{"compound": "orthorhombic hafnium oxide (HfO2)", "space_group": "Pca21, #29", "system": "hydrogen-strontium pair (H_i–Sr_Hf), charge 0, spin 1/2, about C1 symmetry, nucleus: Hf with 7 O at 2.01 to 2.32 Å, 2.09 Å from the atom with the most spin", "method": "HSE06", "remark": "this charge is never the stable one; the electron may be partly the host's own", "Voronoi spin population of the atom [electrons]": -0.012, "PAW-sphere s spin population of the atom [electrons]": -0.001, "local p-channel spin population (PAW-sphere projection) [electrons]": -0.001, "d-projected spin magnetization within the atom's PAW sphere [electrons]": -0.011}
{"compound": "3C-silicon carbide", "space_group": "F-43m, #216", "system": "silver incorporated on the silicon sublattice (Ag_Si), 3C polytype, charge -2, spin 1/2, about C3v symmetry, nucleus: Si with 4 C at 1.82 to 1.90 Å, 4.97 Å from the atom with the most spin, mean of 3 alike", "method": "PBEsol on HSE06 geometries", "remark": "a mean over unlike nuclei or directions", "Voronoi spin population of the atom [electrons]": 0.015}
{"compound": "HZO (HfZrO4)", "space_group": "Pc, #7", "system": "oxygen-tungsten pair (O_i–W_Hf), polar orthorhombic phase, Hf and Zr in alternate (001) planes, charge -1, spin 1/2, about C1 symmetry, nucleus: Hf with 7 O at 2.07 to 2.26 Å, 3.6 Å from the atom with the most spin", "method": "PBEsol on HSE06 geometries", "Voronoi spin population of the atom [electrons]": 0.008}